compound & system & method & integrated spin density summed over all O sites [electrons] & integrated spin density summed over all Y sites [electrons] & integrated spin density summed over all Zr sites [electrons] \\
\hline
cubic yttrium oxide & Y-site Zr, q = 0, S = 1/2, 6-fold coordinated Y site with a mean O–Y distance of 2.28 Å, approximate C3 symmetry & DD-PBE0 on HSE06 geometries & 0.35 & 0.17 & 0.47 \\